Formula  System  Theory  Remark  Core-level Ni 2p3/2 binding-energy shift (relative to the substrate's own line) [eV]
bare NiSi(010), in the setting Pnma, whose b is the shortest axis  surface Ni atom (bonded to 4 Si, and to N of the adsorbate; 0.4 Å above the adsorbate-free surface's top heavy atom) beside intact adsorbed Ta(NMe2)5, coverage 0.44 per nm²  PBEsol ΔSCF on r²SCAN+rVV10 geometries  its lab check passed, but had no case like this; the thin slab distorts; the surface is metastable, as it has a lower form; at best metastable, as a reacted form is lower  -0.77